Simulation summary

Compound, Case, Theory, Remark, Centroid of the lowest minority-spin Ti d-derived conduction-band level above the VBM [eV], "E_min(Ti d, minority spin, CB) − E_VBM [eV]", "top of the lowest titanium d level, minority spin, in the conduction band, above the valence band edge [eV]", Occupation of the lowest Ti d level in the conduction band in the minority-spin channel [%], Ti character of the lowest minority spin Ti d-derived conduction-band level [%]
α-Ga2O3 (R-3c) with Ti on 1.56% of the Ga sites (6.5×10²⁰ cm⁻³), "periodic array of neutral dopants, at the undoped r2SCAN lattice, site symmetry 1, no spin-orbit coupling", TASK on r2SCAN geometries, "not checked against measurements; another form is close in energy, and other methods may prefer it", 6.11, 6.01, 6.20, 0.0, 80